Calculated properties

tetragonal CuLa2P3Rh4 (P-4m2)
functional: r²SCAN
shear elastic modulus: 59.4 GPa
E-modulus: 159 GPa
Poisson's ratio ν: 0.34
volumetric mass density: 8.31 g/cm^3
K: 161 GPa
universal elastic anisotropy index: 0.15

monoclinic Ag4Ge2MnS7 (Cc)
functional: r²SCAN
shear elastic modulus: 15.1 GPa
E-modulus: 41.6 GPa
Poisson's ratio ν: 0.38
volumetric mass density: 4.59 g/cm^3
K: 54.8 GPa
universal elastic anisotropy index: 0.20

Y8PTe4Se3 (R-3m)
functional: r2SCAN+rVV10
shear elastic modulus: 41.1 GPa
E-modulus: 104 GPa
Poisson's ratio ν: 0.27
volumetric mass density: 5.91 g/cm^3
K: 74.8 GPa
universal elastic anisotropy index: 1.6

rhombohedral SSbSc2 (R3m)
functional: r²SCAN
shear elastic modulus: 49.7 GPa
E-modulus: 124 GPa
Poisson's ratio ν: 0.24
volumetric mass density: 4.73 g/cm^3
K: 79.5 GPa
universal elastic anisotropy index: 0.19

monoclinic Au2Sc2Zn3 (C2/m)
functional: r²SCAN
shear elastic modulus: 42.1 GPa
E-modulus: 112 GPa
Poisson's ratio ν: 0.33
volumetric mass density: 9.19 g/cm^3
K: 107 GPa
universal elastic anisotropy index: 0.47

Ta2S (Pbcm)
functional: r²SCAN
shear elastic modulus: 78.2 GPa
E-modulus: 202 GPa
Poisson's ratio ν: 0.29
volumetric mass density: 12.4 g/cm^3
K: 158 GPa
universal elastic anisotropy index: 0.30

rhombohedral BaGaNiSr (R3m)
functional: r2SCAN+rVV10
shear elastic modulus: 3.2 GPa
E-modulus: 9.0 GPa
Poisson's ratio ν: 0.42
volumetric mass density: 4.39 g/cm^3
K: 18.3 GPa
universal elastic anisotropy index: 10

rhombohedral AlCuPdSr (R3m)
functional: r²SCAN
shear elastic modulus: 26.3 GPa
E-modulus: 69.0 GPa
Poisson's ratio ν: 0.31
volumetric mass density: 5.40 g/cm^3
K: 59.1 GPa
universal elastic anisotropy index: 1.2

monoclinic C14H14N4O4Zn (Cc)
functional: r2SCAN+rVV10
shear elastic modulus: 4.2 GPa
E-modulus: 11.6 GPa
Poisson's ratio ν: 0.37
volumetric mass density: 1.63 g/cm^3
K: 12.6 GPa
universal elastic anisotropy index: 1.3

monoclinic CK3O8V (Cm)
functional: r²SCAN
shear elastic modulus: 14.6 GPa
E-modulus: 38.0 GPa
Poisson's ratio ν: 0.30
volumetric mass density: 2.66 g/cm^3
K: 31.1 GPa
universal elastic anisotropy index: 0.55

Ca3La3YS8 (R-3m)
functional: r2SCAN+rVV10
shear elastic modulus: 37.7 GPa
E-modulus: 94.4 GPa
Poisson's ratio ν: 0.25
volumetric mass density: 3.86 g/cm^3
K: 63.0 GPa
universal elastic anisotropy index: 0.77

tetragonal BiCa3P (P4/mbm)
functional: r2SCAN+rVV10
shear elastic modulus: 27.2 GPa
E-modulus: 67.1 GPa
Poisson's ratio ν: 0.23
volumetric mass density: 3.87 g/cm^3
K: 41.4 GPa
universal elastic anisotropy index: 0.43